Computed values

the S atom at the [1-210]-axis symmetric tilt grain boundary on the (10-13) plane of hcp Ru (one solute atom per 0.67 nm²) was studied in r²SCAN (remark: this method missed its lab check), where its segregation energy from a substitutional site in bulk Ru (negative if bound) (most stable site) equals -1.39 eV.